Computed values

Crystal	Symmetry	Case	Functional	Remark	Result
amorphous In-Zn oxide (In:Zn = 2:1)	-	O atom (bonded to 2 In and 1 Zn; to 2 In and 2 Zn without the defect; 2.65 Å from the defect) at interstitial H (charge +1; as a hydroxyl; nearest metals Zn at 2.5 Å, In at 2.6 Å, In at 2.7 Å, In at 3.1 Å and Zn at 3.1 Å)	HSE06 on r2SCAN geometries	such values missed their lab check; a learned potential made the glass; includes a lasting rearrangement of the glass	oxygen-17 quadrupolar coupling C_Q 6.21 MHz
θ-aluminum oxide	C2/m	Mg–H complex (Mg_Al–H_i), charge +1, spin 1/2, on the Al site with 6 O at a mean 1.93 Å, about C1 symmetry, nucleus: O with 2 Al at 1.83 to 1.98 Å and 1 Mg at 2.11 Å, with the most spin	DD-PBE0 on HSE06 geometries	HSE06, which gave the structure, may spread the hole too far	¹⁷O Fermi contact term -58.7 MHz; ¹⁷O dipolar hyperfine coupling T (A∥ = a_iso + 2T) -130 MHz; quadrupolar coupling constant χ of oxygen-17 -14.9 MHz; Voronoi atomic spin population ρ 0.864 electrons
CH3 on Ru(10-15) with 1.2 dmpd nm⁻² preadsorbed	-	1.69 nm² cell, dmpd: 2,4-dimethylpentadienyl	RPBE//rev-vdW-DF2	the same calculation in rev-vdW-DF2 missed its lab check on clean surfaces; the clean surface's cell may differ in width	change in adsorption energy relative to the clean surface (positive = weaker binding) 0.07 eV
aqueous Si–O scission in a Si(OSiH3)3-OH cluster used to model SiO2 (H2O as the attacking species, H2PO4⁻ as the assisting anion)	-	with 3 extra explicit water molecules and 1 M etchant, via an associative route	B3LYP-D4/C-PCM	this method missed its lab check	ΔG at 25 °C from the lower to the upper of the two points defining the ωB97M-V barrier 61.3 kJ/mol
AlH(CH3)* dissociation to AlH* + CH3* on Ni2Al3(10-11)-Al	-	-	harmonic transition-state theory on RPBE//rev-vdW-DF2	-	lg(k_fwd/s⁻¹) at 200 °C 4.5; lg(k_fwd/s⁻¹) at 300 °C 5.8; lg(k_fwd/s⁻¹) at 400 °C 6.7; log10(k_rev/s⁻¹) at 300 °C, per site at unit coverages 5.9
fluorinated (001) surface of monoclinic HfO2 with a bridging F coverage of 7.6 nm⁻²	-	N atom (bonded to 2 C, and to Hf of the surface) of intact adsorbed pyridine, surface coverage 0.95 nm⁻²	PBEsol ΔSCF on r2SCAN+rVV10 geometries	not checked against measurements; one of several forms of this termination; the surface is metastable, as it has a lower form	N 1s BE shift from N bonded to 2 C in gaseous pyridine 0.93 eV
amorphous In2O3	-	O atom (bonded to 4 In at 2.13 to 2.32 Å), melt-quench model no. 5, without defects	LAK on r2SCAN geometries	such values missed their lab check; a learned potential made the glass	oxygen-17 quadrupolar coupling C_Q -2.39 MHz
WN (tungsten mononitride)	Pm-3m	O interstitial (O_i), O kicks out one N and occupies its site, O2 partial pressure of 1 bar, neglecting compound formation	r2SCAN+rVV10 on rescaled r2SCAN geometries	not checked against measurements; the lowest interstitial has a host atom off its site, which may take a high barrier to reach; in the undisturbed crystal it would dissolve less, bind to vacancies much more strongly and perhaps move faster; beyond the dilute limit, so only a formal value	log10 of the oxygen solubility (atoms per host atom) at 100 °C 26.0; log10 of the oxygen solubility (atoms per host atom) at 400 °C 12.4; log10 of the oxygen solubility (atoms per host atom) at 800 °C 6.2